Calculated properties

According to r2SCAN, the Ir(Al) defect in Al3Ru2 [#139] (lowest of the nonequivalent sites, elemental-reference or zero-vacancy-energy bounds for the rich limits, equilibrium with other compounds disregarded) (remark: not checked against measurements) has an Ir impurity formation energy in the Ru-rich limit, referenced to bulk Ir of 0.82 eV and an Ir impurity formation energy in the Al-rich limit, referenced to bulk Ir of 2.10 eV.
At the r2SCAN level, an O atom (bonded to 4 In at 2.18 to 2.28 Å) (the lower in coupling of 2 such) in non-crystalline In2O3 (quenched sample no. 5, free of defects) (remark: such values missed their lab check; a learned potential made the glass; the sign means little, as η is near 1) shows a ¹⁷O quadrupolar coupling constant C_Q of -2.28 MHz and an EFG tensor asymmetry of 0.90.
According to HSE06//r²SCAN+rVV10, a rearranged form of bare β-Si3N4(0001), after adsorbing 2.7 HF per nm² (1.50 nm² cell) (remark: a rebuilt layer, which a real surface needn't reach) has a vacuum-level shift ΔE_vac from the unmodified surface, with the slab-interior potential as reference of -0.42 eV.
At the PBEsol on HSE06 geometries level, an O vacancy with added S (charge 0; 5.3 Å into the amorphous Al2O3 from the interface; nearest its centre are S at 0.0 Å, Al at 2.2 Å and Al at 2.3 Å) in a stack of amorphous Al2O3 on an amorphous InGaZnO4 substrate (remark: atoms' shifts narrowly missed their lab check; one small model of the interface) shows a defect-induced initial-state Al 2p core-level shift for one atom 3.3 Å from the defect center of 0.21 eV, a defect-induced O 1s core-level binding energy shift (initial-state approximation, single atom at 3.3 Å from the defect centre, lower-valued of 2 groups there) of 0.03 eV and a defect-induced O 1s core-level binding energy shift (initial-state approximation, single atom at 3.3 Å from the defect centre, higher-valued of 2 groups there) of 0.12 eV.
At the LAK with a full core hole on r²SCAN geometries level, an O atom (of a hydroxyl; neighbours Ga at 1.88 Å (which has 4 O), In at 2.15 Å (6 O); H at 0.975 Å; 0.98 Å from the defect) at interstitial H (charge +1; as a hydroxyl; nearest metals Ga at 2.4 Å, Ga at 2.6 Å, In at 2.7 Å, Ga at 2.8 Å and Ga at 3.0 Å) in amorphous InGaZnO_x (In/Ga/Zn molar ratio 2/3/1) (remark: such values missed their lab check; a learned potential made the glass) shows a ΔE_onset (O K-edge XAS, relative to the same atom without the defect) of 2.00 eV and a ΔE_centroid (O K-edge XAS, relative to the same atom without the defect) of 0.86 eV.
According to harmonic transition-state theory on rev-vdW-DF2, the reaction MoCp2Cl2* → MoCp2Cl* + Cl* on Mo(110) precovered with 14.3 Zn per nm² (slab cell with a surface area of 1.75 nm²) (remark: this method missed its lab check on clean surfaces' barriers; may be too fast, as any rise to the separated fragments isn't counted) has a log10(k1/s⁻¹), forward step, T = 200 °C of 11.8, a log10(k1/s⁻¹), forward step, T = 300 °C of 12.0, a log10(k1/s⁻¹), forward step, T = 400 °C of 12.2 and a log10 of the reaction probability per gas-surface collision at 300 °C of 0.0.
According to RPBE//r²SCAN+rVV10, GaN(10-10), with one OH on each top Ga and one H on each top N, after adsorbing 6.1 HCl per nm² (0.99 nm² cell) (remark: a rebuilt layer, which a real surface needn't reach) has a vacuum-level shift ΔE_vac from the unmodified surface, with the slab-interior potential as reference of 1.17 eV.
According to r²SCAN+rVV10//rev-vdW-DF2, atomic H on PtSi(011) (axes b < a < c, Si-terminated) precovered with 3.8 CH2CHCH2 per square nanometre (slab cell with a surface area of 1.58 nm²) (remark: the same calculation in rev-vdW-DF2 missed its lab check on clean surfaces) has an E_form (ref. H2(g)) of -0.29 eV and a ΔΔE_ads vs. clean surface (positive = weaker binding) of 0.53 eV.
According to harmonic transition-state theory on rev-vdW-DF2, the reaction Ir(CH2CHCHCH2)(Cp)* → Ir(cyclo[CCHCHCHCH])(CH2CHCHCH2)* + H* on Ir(111) precovered with 1.9 (Cp) per nm² (slab cell with a surface area of 1.61 nm²) (remark: this method missed its lab check on clean surfaces' barriers; the layer has a lower arrangement that the search missed; may be too fast, as any rise to the separated fragments isn't counted) has a log10(k1/s⁻¹), forward step, T = 200 °C of 11.0, a log10(k1/s⁻¹), forward step, T = 300 °C of 11.3 and a log10(k1/s⁻¹), forward step, T = 400 °C of 11.6.
At the rev-vdW-DF2 level, the band of the O-H stretch of hydrogen-bonded OH bonded to Si (the higher in wavenumber of 2 such; 2 modes per cell) at the reacting site before the step O-H* + HfCl4 → O-HfCl3* + HCl on α-quartz SiO2(0001) with 9.7 geminal silanols per nm² (1.4 nm² cell) (remark: not checked against measurements) shows an infrared intensity per cell for polarization perpendicular to the surface of 0.0 km/mol.
According to rev-vdW-DF2 on r²SCAN+rVV10 geometries, the reaction Ge-Se + H2O → Ge-OH + H-Se of one molecule with one Ge-Se bond in glassy GeSe2 (site-averaged over 3 representative bonds) (remark: barely checked against measurements; a learned potential made the glass; probably about 0.2 eV too low, to judge by coupled cluster on molecules; at some sites a higher saddle may lie on the way) has a reaction barrier measured from the free molecule and the empty glass of 0.92 eV and an ETS − E(lowest state of the molecule beside the bond) of 1.30 eV.
According to rev-vdW-DF2, 5 Ti(CH3CH(CH3)O)4(g) + 3 SiH3N(CH3)2(g) → Ti5Si3(s) + 20 CH3C(CH3)O(g) + 3 CH3NCH2(g) + 16 H2(g) (remark: this method missed its lab check, putting depositions too far uphill) has a ΔE_elec of reaction of 33.78 eV, a free energy of reaction, ΔGr, at 200 °C and a partial pressure of 1 bar for each gas of 7.39 eV, a free energy of reaction, ΔGr, at 300 °C and a partial pressure of 1 bar for each gas of 2.77 eV and a free energy of reaction, ΔGr, at 400 °C and a partial pressure of 1 bar for each gas of -1.86 eV.
At the PBEsol on r²SCAN geometries level, vacancy-mediated silicon self-diffusion in NiSi2 (nickel disilicide) [#225] (self-diffusion) (remark: not checked against measurements; an upper bound; activation energies built on it missed their lab check) shows a 3D migration barrier of 1.24 eV.
According to ωB97X-D3(BJ), gaseous Rh(HCOO)F5 (remark: a species has a lower, rearranged form) has a μ of 6.08 D.
At the r²SCAN+rVV10 level, the reaction As-Se + NH3 → As-NH2 + H-Se of one molecule with one As-Se bond in glassy As2Se3 (site-averaged over 3 representative bonds) (remark: this method missed its lab check on reaction energies; a learned potential made the glass; at some sites the attacked bond doesn't fully break) shows a ΔEr with respect to the isolated gas molecule and the empty glass host (exothermic if < 0) of 1.17 eV.
According to HSE06, Nb on In's site in InAlP2 [P-4m2] has a dNN(Nb–P) at q = -1 of 2.48 angstrom and a niobium displacement from the lattice site in the -1 charge state of 0.03 angstrom.
According to r²SCAN+rVV10, the Pd(i) defect in orthorhombic germanium selenide has a Q_Bader(Pd), q = +2 of -0.08 e, a Q_Bader(Pd), q = +1 of -0.13 e and a Q_Bader(Pd), q = 0 of -0.18 e.
According to r²SCAN+rVV10, a freestanding ZrO2 membrane with (001) faces and 8 cation layers, derived from the polar oIII polymorph (Pca2_1) (polar axis: c, supercell: 1×2, negative-to-positive face transfer: 1 O²⁻ per 53 Å²) (remark: not checked against measurements) has a ΔE_vac (P+ surface minus P− surface) of -0.43 eV.
According to r²SCAN+rVV10, the reaction Si-H + HCl → Si-Cl + H2 of one molecule with one Si-H bond in hydrogenated amorphous silicon, with 10% H (modelled as H12Si108) (at one 1.5 Å bond picked for a low product, with the attacked Si bonded to 1 H and 3 Si, and the leaving H to 1 Si) (remark: this method missed its lab check on reaction energies; a learned potential made the glass; some cells of the glass have a lower form) has a free energy change of the reaction at 25 °C with the by-product evolved as gas and every gaseous species at 1 bar of -0.87 eV, a free energy change of the reaction at 400 °C with the by-product evolved as gas and every gaseous species at 1 bar of -0.78 eV and a free energy change of the reaction at 900 °C with the by-product evolved as gas and every gaseous species at 1 bar of -0.69 eV.
According to HISS, a near-interface Ge dangling bond with two Si and one Ge back-bonds at SiO2 on strain-relaxed Si0.25Ge0.75(001) (0.9 Å into the Si0.25Ge0.75 from interface 1, total charge 0, reaction: Ge-H + H2O → Ge-OH + H2) (remark: one path at one site in one model; not checked against measurements) has a transition-state energy relative to the isolated neutral passivated site and gas-phase H2O of 2.06 eV.
According to RPBE, a single Bi adatom at a close-packed step on vicinal Ta(110) has an adsorption energy difference between the foot of the step and the terrace (step minus terrace, negative if the step is favored) of -0.554 eV.
At the PBE0-D3(BJ)//ωB97X-D3(BJ) level, the gas-phase oxidative addition Rh(EtCp)(CO) + HF → RhH(EtCp)F(CO) (remark: the same calculation in ωB97M-V missed its lab check on activation energies) shows an enthalpy of the singlet transition state relative to the separated reactants at 298 K of 7.2 kJ/mol.
At the ωB97X-D3(BJ) level, the reactant complex of the gas-phase oxidative addition Cu(hfac) + HI → CuH(hfac)I (singlet; hfac: hexafluoroacetylacetonate) shows a distance between the I and H atoms whose bond is broken in the reaction of 1.61 angstrom, an I-H Mayer bond order (bond broken by the reaction) of 0.95, a r_Cu–I (bond formed during the reaction) of 2.46 angstrom, a Mayer bond order (MBO) of the Cu–I bond created during the reaction of 0.64, a r_Cu–H (bond formed during the reaction) of 3.12 angstrom and a Mayer bond order (MBO) of the Cu–H bond created during the reaction of 0.00.
At the r2SCAN level, the Mn(N) defect in VN (vanadium nitride) [#187] shows a Bader charge on Mn of -0.35 e, a μ(Mn) of 0 μB, a relaxation volume of 9.4 Å^3, a closest Mn-N contact of 2.02 angstrom and a closest Mn-V contact of 2.09 angstrom.